Relaxed structures from a DFT study of the reaction O-SnCl* + Sb(SiMe3)3 → O-Sn(Sb(SiMe3)2)* + SiMe3Cl (ligand swap with a co-reactant; following O-H* + SnCl2 → O-SnCl* + HCl; the grafted Sn is bonded to one O and one OH of the surface) on α-cristobalite SiO2(101) with 4.9 single silanols per nm²

They can include metastable forms and reference structures, such as a clean host or a free molecule. Learned potentials proposed many of the starting structures, and made any amorphous part.

A slab (ClH15O64Si32Sn), relaxed in r2SCAN+rVV10 with the first 40 atoms held:
113
Lattice="12.8567 0 0 -2.0524 12.6918 0 0 0 22.5" pbc="T T F"
H 7.08 2.814 6
H 3.353 5.987 6
H -0.375 9.16 6
H 8.755 12.333 6
H 1.73 0.184 6.474
H 10.859 3.357 6.474
H 7.132 6.53 6.474
H 3.405 9.703 6.474
O 5.86 1.102 7.332
O 2.133 4.275 7.332
O 11.262 7.448 7.332
O 7.535 10.621 7.332
Si 6.589 2.542 7.355
Si 2.862 5.715 7.355
Si -0.866 8.888 7.355
Si 8.264 12.061 7.355
Si 2.254 0.295 7.843
O 9.267 0.518 7.774
Si 11.383 3.467 7.843
O 5.539 3.691 7.774
Si 7.656 6.64 7.843
O 1.812 6.864 7.774
Si 3.929 9.813 7.843
O 10.941 10.037 7.774
O 0 2.816 7.898
O 9.129 5.989 7.898
O 5.402 9.162 7.898
O 1.675 12.335 7.898
Si 5.232 0.017 8.345
O 2.383 1.84 8.29
Si 1.505 3.19 8.345
O 11.512 5.013 8.29
Si 10.634 6.363 8.345
O 7.785 8.186 8.29
Si 6.907 9.536 8.345
O 4.058 11.358 8.29
O 7.806 2.577 8.414
O 4.078 5.75 8.414
O 0.351 8.923 8.414
O 9.481 12.096 8.414
Si 1.65 8.065 8.849
Si 9.106 1.719 8.856
O 10.408 2.676 8.861
Si 5.379 4.892 8.852
O 6.679 5.849 8.863
O 2.95 9.022 8.866
Si 10.779 11.239 8.851
O -0.772 12.19 8.865
O 5.238 0.642 9.831
O 1.53 3.833 9.822
O 10.664 7.014 9.818
O 6.914 10.171 9.826
O 5.193 4.312 10.349
O 1.446 7.488 10.345
O 8.929 1.155 10.357
O 10.577 10.675 10.353
O 0.099 2.148 11.237
O 9.199 5.354 11.219
Si 4.601 0.447 11.294
Si 0.862 3.578 11.262
Si 9.986 6.769 11.256
O 5.436 8.57 11.29
Si 6.245 9.977 11.281
O 1.719 11.734 11.321
O 3.592 1.665 11.616
O -0.17 4.777 11.592
O 8.972 7.977 11.588
O 5.263 11.215 11.592
Si 9.401 1.375 11.894
Si 5.679 4.552 11.877
Si 1.929 7.667 11.878
Si 11.046 10.867 11.889
O 10.876 0.76 12.138
O 7.146 3.935 12.13
O 3.4 7.06 12.107
O -0.334 10.239 12.109
O 5.802 6.125 12.213
O 9.534 2.947 12.253
O 2.05 9.241 12.264
Si 1.209 10.604 12.348
O -1.665 12.426 12.294
O 5.755 0.454 12.412
Si 12.421 1.126 12.384
O 2.017 3.613 12.391
Si 8.692 4.317 12.365
O 11.147 6.777 12.383
Si 4.935 7.477 12.38
O 7.425 9.967 12.387
Si -0.4 5.898 12.74
Si 8.729 9.087 12.747
O 8.348 0.622 12.849
Si 3.359 2.791 12.765
O 4.624 3.793 12.843
O 0.876 6.894 12.829
O 10.008 10.08 12.842
Si 5.038 12.29 12.801
O -0.206 1.826 13.839
O 8.912 5.023 13.82
O 5.07 8.082 13.881
O 1.52 11.129 13.894
H 0.694 1.796 14.189
O 2.998 2.091 14.183
H 9.808 4.967 14.179
O -0.749 5.177 14.157
H 5.964 8.269 14.195
O 8.392 8.351 14.156
O 4.817 11.541 14.187
H 1.202 11.998 14.18
H -0.393 4.294 14.306
H 8.68 7.437 14.263
H 3.68 1.718 14.766
Sn 3.422 10.758 15.389
Cl 4.65 0.283 16.145

A slab (ClH15O64Si32Sn), relaxed in r2SCAN+rVV10 with the first 40 atoms held:
113
Lattice="12.8567 0 0 -2.0524 12.6918 0 0 0 22.5" pbc="T T F"
H 7.08 2.814 6
H 3.353 5.987 6
H -0.375 9.16 6
H 8.755 12.333 6
H 1.73 0.184 6.474
H 10.859 3.357 6.474
H 7.132 6.53 6.474
H 3.405 9.703 6.474
O 5.86 1.102 7.332
O 2.133 4.275 7.332
O 11.262 7.448 7.332
O 7.535 10.621 7.332
Si 6.589 2.542 7.355
Si 2.862 5.715 7.355
Si -0.866 8.888 7.355
Si 8.264 12.061 7.355
Si 2.254 0.295 7.843
O 9.267 0.518 7.774
Si 11.383 3.467 7.843
O 5.539 3.691 7.774
Si 7.656 6.64 7.843
O 1.812 6.864 7.774
Si 3.929 9.813 7.843
O 10.941 10.037 7.774
O 0 2.816 7.898
O 9.129 5.989 7.898
O 5.402 9.162 7.898
O 1.675 12.335 7.898
Si 5.232 0.017 8.345
O 2.383 1.84 8.29
Si 1.505 3.19 8.345
O 11.512 5.013 8.29
Si 10.634 6.363 8.345
O 7.785 8.186 8.29
Si 6.907 9.536 8.345
O 4.058 11.358 8.29
O 7.806 2.577 8.414
O 4.078 5.75 8.414
O 0.351 8.923 8.414
O 9.481 12.096 8.414
Si 9.105 1.719 8.849
Si 5.38 4.895 8.85
O 10.409 2.673 8.864
O 6.682 5.848 8.864
Si 1.649 8.067 8.86
O 2.955 9.018 8.862
Si 10.774 11.236 8.853
O -0.776 12.19 8.865
O 5.273 0.631 9.839
O 1.528 3.797 9.841
O 10.668 7.007 9.821
O 6.932 10.181 9.82
O 8.893 1.151 10.344
O 10.527 10.667 10.341
O 5.198 4.331 10.354
O 1.461 7.518 10.37
O 9.249 5.304 11.216
O 5.479 8.5 11.216
O 1.742 11.655 11.235
Si 4.601 0.359 11.277
O 0.06 2.144 11.28
Si 0.861 3.549 11.284
Si 10.002 6.738 11.26
Si 6.263 9.918 11.258
O 3.604 1.594 11.606
O -0.138 4.767 11.624
O 8.956 7.918 11.6
O 5.24 11.118 11.602
Si 9.385 1.335 11.875
Si 5.693 4.545 11.881
Si 1.923 7.725 11.914
Si 11.041 10.823 11.869
O -0.345 10.19 11.999
O 10.847 0.687 12.075
O 7.163 3.937 12.124
O 3.401 7.115 12.144
O 9.528 2.895 12.275
O 5.775 6.103 12.285
O 2.018 9.275 12.342
O -1.697 12.382 12.293
O 5.733 0.365 12.44
Si 12.385 1.071 12.378
O 2.032 3.546 12.412
Si 8.717 4.286 12.367
O 11.159 6.762 12.389
Si 4.948 7.489 12.374
O 7.423 9.925 12.382
Si 1.159 10.653 12.391
Si 3.394 2.739 12.715
Si 8.73 9.045 12.745
O 8.323 0.575 12.825
O 4.651 3.733 12.824
Si -0.379 5.901 12.759
O 0.89 6.894 12.848
O 10.011 10.026 12.832
Si 5.038 12.222 12.772
O -0.238 1.787 13.824
O 8.937 4.993 13.821
O 5.174 8.206 13.822
O 1.241 11.381 13.802
O 3.206 1.997 14.187
H 9.839 4.958 14.168
O -0.736 5.176 14.174
H 6.081 8.19 14.158
O 8.362 8.318 14.156
H 4.873 10.54 14.231
O 4.854 11.505 14.213
H -0.381 4.292 14.321
H 8.7 7.426 14.294
H 0.017 1.214 14.566
H 2.306 2.011 14.551
Sn 1.795 12.6 15.285
Cl 1.488 0.278 16.03

A slab (ClH15O64Si32Sn), relaxed in r2SCAN+rVV10 with the first 40 atoms held:
113
Lattice="12.8567 0 0 -2.0524 12.6918 0 0 0 22.5" pbc="T T F"
H 7.08 2.814 6
H 3.353 5.987 6
H -0.375 9.16 6
H 8.755 12.333 6
H 1.73 0.184 6.474
H 10.859 3.357 6.474
H 7.132 6.53 6.474
H 3.405 9.703 6.474
O 5.86 1.102 7.332
O 2.133 4.275 7.332
O 11.262 7.448 7.332
O 7.535 10.621 7.332
Si 6.589 2.542 7.355
Si 2.862 5.715 7.355
Si -0.866 8.888 7.355
Si 8.264 12.061 7.355
Si 2.254 0.295 7.843
O 9.267 0.518 7.774
Si 11.383 3.467 7.843
O 5.539 3.691 7.774
Si 7.656 6.64 7.843
O 1.812 6.864 7.774
Si 3.929 9.813 7.843
O 10.941 10.037 7.774
O 0 2.816 7.898
O 9.129 5.989 7.898
O 5.402 9.162 7.898
O 1.675 12.335 7.898
Si 5.232 0.017 8.345
O 2.383 1.84 8.29
Si 1.505 3.19 8.345
O 11.512 5.013 8.29
Si 10.634 6.363 8.345
O 7.785 8.186 8.29
Si 6.907 9.536 8.345
O 4.058 11.358 8.29
O 7.806 2.577 8.414
O 4.078 5.75 8.414
O 0.351 8.923 8.414
O 9.481 12.096 8.414
Si 9.108 1.722 8.848
Si 1.648 8.063 8.85
O 10.408 2.678 8.864
Si 5.377 4.891 8.855
O 6.679 5.849 8.863
O 2.952 9.018 8.865
Si 10.78 11.237 8.854
O -0.775 12.193 8.864
O 5.236 0.663 9.823
O 1.537 3.836 9.819
O 10.671 7.01 9.819
O 6.892 10.174 9.834
O 1.44 7.464 10.334
O 10.582 10.66 10.35
O 8.942 1.148 10.351
O 5.199 4.313 10.353
O 0.126 2.141 11.233
O 9.207 5.346 11.214
O 1.771 11.67 11.245
Si 4.58 0.406 11.274
Si 0.884 3.573 11.264
Si 10.002 6.757 11.258
O 5.499 8.493 11.288
Si 6.278 9.91 11.301
O -0.157 4.761 11.602
O 8.988 7.962 11.598
O 3.569 1.604 11.652
O 5.247 11.095 11.71
Si 9.45 1.382 11.871
Si 5.685 4.51 11.888
Si 1.939 7.659 11.861
Si 11.096 10.845 11.877
O 10.909 0.759 12.134
O 7.164 3.904 12.119
O 3.408 7.027 12.068
O -0.291 10.217 12.073
O 9.56 2.945 12.247
O 2.079 9.221 12.235
O 5.8 6.073 12.275
O -1.638 12.408 12.265
O 5.784 0.445 12.362
Si 12.466 1.107 12.378
O 2.044 3.612 12.386
Si 8.703 4.309 12.358
O 11.159 6.757 12.388
Si 4.935 7.431 12.383
O 7.466 9.951 12.393
Si 1.25 10.612 12.372
Si -0.38 5.889 12.745
Si 5.064 12.321 12.733
O 8.386 0.611 12.824
Si 3.354 2.748 12.786
O 4.65 3.717 12.842
O 0.895 6.883 12.828
Si 8.777 9.076 12.757
O 10.055 10.064 12.84
O -0.158 1.793 13.837
O 8.923 5.001 13.818
O 1.531 11.241 13.819
O 5.034 8.084 13.868
H 0.747 1.747 14.182
O 2.966 2.112 14.222
H 9.826 4.961 14.162
O -0.731 5.175 14.166
H 5.919 8.222 14.227
O 8.44 8.352 14.173
H -0.347 4.306 14.331
H 8.734 7.441 14.287
O 4.833 11.686 14.255
H 3.574 1.529 14.703
H 4.892 12.368 14.943
Sn 2.822 10.693 15.266
Cl 4.882 0.298 16.187

A slab (ClH15O64Si32Sn), relaxed in r2SCAN+rVV10 with the first 40 atoms held:
113
Lattice="12.8567 0 0 -2.0524 12.6918 0 0 0 22.5" pbc="T T F"
H 7.08 2.814 6
H 3.353 5.987 6
H -0.375 9.16 6
H 8.755 12.333 6
H 1.73 0.184 6.474
H 10.859 3.357 6.474
H 7.132 6.53 6.474
H 3.405 9.703 6.474
O 5.86 1.102 7.332
O 2.133 4.275 7.332
O 11.262 7.448 7.332
O 7.535 10.621 7.332
Si 6.589 2.542 7.355
Si 2.862 5.715 7.355
Si -0.866 8.888 7.355
Si 8.264 12.061 7.355
Si 2.254 0.294 7.843
O 9.266 0.518 7.774
Si 11.383 3.467 7.843
O 5.539 3.691 7.774
Si 7.656 6.64 7.843
O 1.812 6.864 7.774
Si 3.929 9.813 7.843
O 10.942 10.037 7.774
O 0 2.816 7.898
O 9.129 5.989 7.898
O 5.402 9.162 7.898
O 1.675 12.335 7.898
Si 5.232 0.017 8.345
O 2.383 1.84 8.29
Si 1.505 3.19 8.345
O 11.512 5.013 8.29
Si 10.634 6.363 8.345
O 7.785 8.186 8.29
Si 6.907 9.536 8.345
O 4.058 11.358 8.29
O 7.806 2.577 8.414
O 4.078 5.75 8.414
O 0.351 8.923 8.414
O 9.48 12.096 8.414
Si 5.378 4.894 8.847
Si 10.776 11.239 8.848
Si 9.102 1.717 8.851
O 10.408 2.671 8.865
O 6.683 5.845 8.866
Si 1.649 8.067 8.854
O 2.956 9.016 8.863
O -0.774 12.191 8.866
O 5.284 0.651 9.827
O 1.543 3.79 9.848
O 10.659 6.982 9.837
O 6.95 10.17 9.825
O 8.884 1.134 10.339
O 5.173 4.329 10.346
O 10.54 10.678 10.341
O 1.447 7.511 10.358
O 1.856 11.593 11.202
Si 4.658 0.328 11.275
O 0.111 2.088 11.26
Si 0.908 3.493 11.297
O 9.305 5.263 11.281
Si 10.046 6.702 11.302
O 5.559 8.466 11.253
Si 6.337 9.889 11.286
O 3.601 1.507 11.634
O -0.104 4.69 11.682
O 9.019 7.879 11.691
O 5.305 11.07 11.655
Si -1.746 10.809 11.847
Si 9.42 1.282 11.858
Si 5.722 4.498 11.857
Si 1.988 7.688 11.876
O -0.268 10.177 11.922
O 10.89 0.624 11.989
O 7.185 3.845 12.008
O 3.461 7.049 12.019
O 9.572 2.839 12.276
O 5.821 6.042 12.31
O 2.09 9.228 12.342
Si 1.237 10.61 12.348
O -1.623 12.36 12.32
O 5.814 0.372 12.403
Si 12.408 1.025 12.356
O 2.072 3.457 12.43
Si 8.715 4.209 12.366
O 11.239 6.697 12.399
Si 4.994 7.429 12.365
O 7.517 9.894 12.386
Si 3.444 2.675 12.73
O 8.399 0.511 12.84
O 4.696 3.678 12.812
Si -0.286 5.867 12.773
O 0.982 6.86 12.844
Si 8.828 9.045 12.81
O 10.127 10.006 12.839
Si 5.078 12.197 12.795
O 1.317 11.353 13.756
O -0.256 1.623 13.855
O 8.758 4.833 13.86
O 5.219 8.041 13.853
H 12.341 2.531 14.041
H 4.957 8.953 14.033
O 3.324 1.965 14.227
O -0.507 5.118 14.209
H 9.601 5.12 14.222
O 4.863 11.415 14.195
O 8.662 8.435 14.297
H 7.808 8.045 14.506
H 4.14 1.985 14.756
H 4.24 11.791 14.837
H -0.175 5.552 14.997
Sn 0.492 12.541 15.147
Cl 4.771 0.183 16.209

A slab (ClH15O64Si32Sn), relaxed in r2SCAN+rVV10 with the first 40 atoms held:
113
Lattice="12.8567 0 0 -2.0524 12.6918 0 0 0 27.5" pbc="T T F"
H 7.08 2.814 6
H 3.353 5.987 6
H -0.375 9.16 6
H 8.755 12.333 6
H 1.73 0.184 6.474
H 10.859 3.357 6.474
H 7.132 6.53 6.474
H 3.405 9.703 6.474
O 5.86 1.102 7.332
O 2.133 4.275 7.332
O 11.262 7.448 7.332
O 7.535 10.621 7.332
Si 6.589 2.542 7.355
Si 2.862 5.715 7.355
Si -0.866 8.888 7.355
Si 8.264 12.061 7.355
Si 2.254 0.295 7.843
O 9.267 0.518 7.773
Si 11.383 3.467 7.843
O 5.539 3.691 7.773
Si 7.656 6.64 7.843
O 1.812 6.864 7.773
Si 3.929 9.813 7.843
O 10.941 10.037 7.773
O 0 2.816 7.898
O 9.129 5.989 7.898
O 5.402 9.162 7.898
O 1.675 12.335 7.898
Si 5.232 0.017 8.345
O 2.383 1.84 8.29
Si 1.505 3.19 8.345
O 11.512 5.013 8.29
Si 10.634 6.363 8.345
O 7.785 8.186 8.29
Si 6.907 9.536 8.345
O 4.058 11.358 8.29
O 7.806 2.577 8.414
O 4.078 5.75 8.414
O 0.351 8.923 8.414
O 9.481 12.096 8.414
Si 9.104 1.719 8.849
Si 5.38 4.895 8.85
O 10.408 2.673 8.864
O 6.682 5.848 8.864
Si 1.65 8.067 8.86
O 2.955 9.018 8.862
Si 10.774 11.236 8.852
O -0.776 12.19 8.865
O 5.274 0.632 9.838
O 1.527 3.797 9.841
O 10.666 7.006 9.822
O 6.932 10.182 9.82
O 8.894 1.149 10.344
O 10.528 10.665 10.34
O 5.197 4.331 10.354
O 1.462 7.518 10.369
O 9.25 5.304 11.22
O 5.483 8.498 11.216
O 1.743 11.655 11.233
Si 4.602 0.359 11.276
O 0.059 2.146 11.282
Si 0.861 3.55 11.285
Si 10.003 6.738 11.262
Si 6.264 9.918 11.258
O 3.604 1.594 11.605
O -0.135 4.769 11.626
O 8.958 7.918 11.604
O 5.239 11.116 11.603
Si 9.387 1.333 11.874
Si 5.694 4.543 11.881
Si 1.926 7.726 11.912
Si 11.044 10.823 11.867
O -0.343 10.189 11.998
O 10.848 0.684 12.074
O 7.165 3.934 12.12
O 3.404 7.114 12.14
O 9.531 2.893 12.272
O 5.777 6.101 12.286
O 2.022 9.276 12.339
O -1.693 12.382 12.289
O 5.735 0.365 12.439
Si 12.386 1.069 12.378
O 2.034 3.546 12.413
Si 8.718 4.283 12.368
O 11.162 6.764 12.39
Si 4.95 7.487 12.373
O 7.426 9.928 12.381
Si 1.161 10.652 12.39
Si 3.395 2.739 12.716
Si 8.732 9.048 12.747
O 8.325 0.573 12.824
O 4.653 3.732 12.824
Si -0.376 5.904 12.76
O 0.893 6.897 12.848
O 10.014 10.028 12.832
Si 5.039 12.221 12.772
O -0.237 1.782 13.825
O 8.935 4.983 13.824
O 5.173 8.204 13.821
O 1.244 11.38 13.801
O 3.21 1.995 14.187
H 9.836 4.946 14.175
O -0.733 5.182 14.177
H 6.08 8.189 14.16
O 8.362 8.328 14.159
H 4.869 10.54 14.231
O 4.855 11.505 14.213
H -0.366 4.306 14.334
H 8.715 7.445 14.313
H 0.018 1.207 14.566
H 2.309 2.006 14.553
Sn 1.802 12.599 15.282
Cl 1.496 0.276 16.031

A slab (C9ClH42O64SbSi35Sn), relaxed in r2SCAN+rVV10 with the first 40 atoms held:
153
Lattice="12.8567 0 0 -2.0524 12.6918 0 0 0 27.5" pbc="T T F"
H 7.08 2.814 6
H 3.353 5.987 6
H -0.375 9.16 6
H 8.755 12.333 6
H 1.73 0.184 6.474
H 10.859 3.357 6.474
H 7.132 6.53 6.474
H 3.405 9.703 6.474
O 5.86 1.102 7.332
O 2.133 4.275 7.332
O 11.262 7.448 7.332
O 7.535 10.621 7.332
Si 6.589 2.542 7.355
Si 2.862 5.715 7.355
Si -0.866 8.888 7.355
Si 8.264 12.061 7.355
Si 2.254 0.295 7.843
O 9.267 0.518 7.773
Si 11.383 3.467 7.843
O 5.539 3.691 7.773
Si 7.656 6.64 7.843
O 1.812 6.864 7.773
Si 3.929 9.813 7.843
O 10.941 10.037 7.773
O 0 2.816 7.898
O 9.129 5.989 7.898
O 5.402 9.162 7.898
O 1.675 12.335 7.898
Si 5.232 0.017 8.345
O 2.383 1.84 8.29
Si 1.505 3.19 8.345
O 11.512 5.013 8.29
Si 10.634 6.363 8.345
O 7.785 8.186 8.29
Si 6.907 9.536 8.345
O 4.058 11.358 8.29
O 7.806 2.577 8.414
O 4.078 5.75 8.414
O 0.351 8.923 8.414
O 9.481 12.096 8.414
Si 5.38 4.895 8.848
Si 9.104 1.719 8.852
O 10.408 2.673 8.864
O 6.682 5.85 8.863
Si 1.65 8.067 8.853
O 2.954 9.019 8.862
Si 10.776 11.237 8.853
O -0.776 12.191 8.865
O 5.23 0.622 9.847
O 1.525 3.801 9.837
O 10.676 7.005 9.822
O 6.95 10.187 9.817
O 10.544 10.662 10.343
O 8.894 1.158 10.352
O 5.205 4.331 10.351
O 1.459 7.494 10.351
O 9.26 5.286 11.207
O 5.465 8.513 11.178
Si 6.265 9.921 11.244
Si 4.591 0.386 11.315
O 0.093 2.126 11.288
Si 0.876 3.542 11.287
Si 10.011 6.721 11.256
O 1.728 11.681 11.322
O -0.158 4.74 11.619
O 8.959 7.897 11.595
O 5.252 11.125 11.586
O 3.618 1.629 11.676
Si 9.398 1.33 11.882
Si 5.699 4.559 11.875
Si 1.933 7.702 11.885
Si 11.053 10.813 11.873
O -0.339 10.175 12.031
O 10.865 0.691 12.064
O 7.166 3.939 12.123
O 3.414 7.09 12.116
O 5.818 6.127 12.249
O 9.529 2.889 12.299
Si 4.956 7.489 12.331
O 2.035 9.249 12.311
O -1.688 12.367 12.309
O 5.771 0.386 12.429
Si 12.404 1.062 12.386
O 2.037 3.583 12.411
Si 8.718 4.281 12.364
O 11.162 6.741 12.393
O 7.413 9.894 12.383
Si 1.171 10.625 12.441
Si -0.371 5.88 12.748
Si 8.731 9.027 12.734
O 8.356 0.551 12.839
Si 3.397 2.786 12.788
O 4.648 3.805 12.834
O 0.903 6.87 12.821
O 9.998 10.022 12.821
Si 5.051 12.223 12.764
O -0.243 1.767 13.84
O 8.939 5.014 13.811
O 5.175 8.216 13.783
O 1.273 11.233 13.898
H 6.088 8.217 14.107
O 8.391 8.279 14.148
H 4.862 10.493 14.142
H 9.843 4.975 14.154
O -0.693 5.174 14.186
H 8.621 7.341 14.191
O 4.86 11.458 14.187
O 3.27 2.169 14.284
H -0.354 4.279 14.31
H 0.093 1.206 14.56
H 2.401 1.92 14.63
H -0.132 8.152 14.738
H 2.788 7.54 14.822
H -1.012 9.678 14.791
H 10.965 8.154 14.949
C -0.966 8.673 15.211
H 3.472 6.077 15.522
Sn 1.929 12.31 15.476
H 1.754 6.444 15.739
C 2.752 6.884 15.691
Cl 1.555 0.254 16.051
H 5.028 9.24 16.339
H 5.639 7.714 16.985
Si -0.75 8.757 17.054
Si 3.185 7.833 17.237
C 4.922 8.523 17.154
H -0.1 6.368 17.34
Sb 1.569 9.841 17.351
H 10.894 10.879 17.44
H 9.824 9.48 17.599
H 11.046 6.628 17.668
C -0.81 7.046 17.816
C 10.821 9.865 17.836
H 5.195 9.028 18.083
H 3.668 5.881 18.66
C 3.012 6.752 18.757
H 1.991 6.388 18.882
H -0.608 7.061 18.889
H 10.913 9.91 18.923
H 3.245 0.244 19.351
H -0.334 12.087 19.546
H 3.298 7.283 19.667
H 3.905 11.428 19.743
Si 1.584 10.529 19.824
C 0.684 12.164 19.932
H 3.898 9.773 20.357
C 3.363 10.725 20.378
H -0.318 9.122 20.603
H 1.214 8.271 20.816
C 0.729 9.246 20.888
H 0.631 12.502 20.971
H 3.398 11.103 21.404
H 0.753 9.558 21.937

A slab (C9ClH42O64SbSi35Sn), relaxed in r2SCAN+rVV10 with the first 40 atoms held:
153
Lattice="12.8567 0 0 -2.0524 12.6918 0 0 0 27.5" pbc="T T F"
H 7.08 2.814 6
H 3.353 5.987 6
H -0.375 9.16 6
H 8.755 12.333 6
H 1.73 0.184 6.474
H 10.859 3.357 6.474
H 7.132 6.53 6.474
H 3.405 9.703 6.474
O 5.86 1.102 7.332
O 2.133 4.275 7.332
O 11.262 7.448 7.332
O 7.535 10.621 7.332
Si 6.589 2.542 7.355
Si 2.862 5.715 7.355
Si -0.866 8.888 7.355
Si 8.264 12.061 7.355
Si 2.254 0.295 7.843
O 9.267 0.518 7.773
Si 11.383 3.467 7.843
O 5.539 3.691 7.773
Si 7.656 6.64 7.843
O 1.812 6.864 7.773
Si 3.929 9.813 7.843
O 10.941 10.037 7.773
O 0 2.816 7.898
O 9.129 5.989 7.898
O 5.402 9.162 7.898
O 1.675 12.335 7.898
Si 5.232 0.017 8.345
O 2.383 1.84 8.29
Si 1.505 3.19 8.345
O 11.512 5.013 8.29
Si 10.634 6.363 8.345
O 7.785 8.186 8.29
Si 6.907 9.536 8.345
O 4.058 11.358 8.29
O 7.806 2.577 8.414
O 4.078 5.75 8.414
O 0.351 8.923 8.414
O 9.481 12.096 8.414
Si 5.381 4.896 8.846
Si 9.103 1.719 8.851
O 10.409 2.672 8.865
O 6.682 5.851 8.862
Si 1.65 8.067 8.858
O 2.955 9.019 8.862
Si 10.774 11.237 8.855
O -0.775 12.188 8.866
O 5.233 0.619 9.848
O 1.552 3.792 9.838
O 10.678 7.002 9.824
O 6.944 10.187 9.816
O 8.88 1.16 10.348
O 5.207 4.332 10.346
O 10.521 10.678 10.35
O 1.466 7.512 10.366
O 9.249 5.281 11.195
O 5.457 8.52 11.192
Si 6.262 9.926 11.246
Si 4.592 0.382 11.314
O 0.1 2.106 11.262
Si 0.886 3.522 11.278
Si 10.012 6.709 11.255
O 1.732 11.673 11.316
O -0.146 4.731 11.575
O 8.965 7.889 11.598
O 5.254 11.13 11.593
O 3.617 1.625 11.67
Si 9.388 1.331 11.875
Si 5.694 4.565 11.871
Si 1.92 7.71 11.912
Si 11.037 10.815 11.879
O 10.856 0.689 12.038
O -0.354 10.174 12.004
O 7.159 3.943 12.126
O 5.809 6.134 12.245
O 3.404 7.11 12.151
O 9.525 2.889 12.294
Si 4.952 7.497 12.348
O -1.71 12.363 12.343
O 5.766 0.383 12.433
Si 12.389 1.066 12.374
O 2.026 3.555 12.425
Si 8.713 4.28 12.358
O 11.16 6.705 12.395
O 2.005 9.256 12.355
O 7.423 9.903 12.373
Si 1.145 10.637 12.436
Si -0.368 5.84 12.731
Si 8.727 9.02 12.732
O 8.352 0.557 12.841
Si 3.402 2.778 12.789
O 4.638 3.813 12.82
O 0.882 6.86 12.828
O 10.008 9.998 12.839
Si 5.047 12.226 12.771
O 12.558 1.815 13.811
O 8.941 5.017 13.803
O 5.197 8.218 13.799
O 1.181 11.289 13.879
H 9.846 4.97 14.143
O -0.666 5.065 14.137
H 6.116 8.211 14.105
O 8.353 8.269 14.137
H -0.397 4.137 14.176
H 8.595 7.334 14.18
H 4.901 10.504 14.172
O 4.858 11.468 14.197
O 3.323 2.157 14.281
H 0.089 1.307 14.545
H 2.469 1.952 14.693
H -1.2 8.178 14.696
H 3.091 7.823 15.181
H 1.634 6.833 15.289
H 10.423 7.244 15.55
H 10.477 10.861 15.499
Sn 1.822 12.261 15.521
C 11.393 7.738 15.661
C 2.559 7.1 15.802
H 3.178 6.199 15.86
H -0.731 6.967 15.897
Cl 1.528 0.513 16.075
H 9.144 10.027 16.307
C 10.151 10.433 16.447
Si 11.28 9.051 16.977
H 10.107 11.24 17.18
Sb 0.837 9.921 17.272
Si 2.243 7.767 17.511
H 4.38 9.013 17.75
H 0.425 6.16 18.057
C 3.854 8.255 18.334
H 4.507 7.381 18.412
H 9.689 7.879 18.441
C 1.344 6.49 18.545
C 10.686 8.305 18.591
H 1.984 5.61 18.666
H 11.343 7.507 18.941
H 1.337 0.058 19.025
H 4.433 0.06 19.112
H 3.701 8.649 19.34
H 10.61 9.053 19.382
H 1.089 6.861 19.539
Si 0.814 10.901 19.651
H 3.269 11.336 19.674
H -1.622 11.417 19.739
C 2.367 11.931 19.832
C -0.696 11.991 19.81
H 2.422 12.364 20.835
H -0.691 12.498 20.78
H -0.087 8.915 20.86
H 1.678 8.93 20.912
C 0.788 9.56 20.96
H 0.757 10.017 21.954
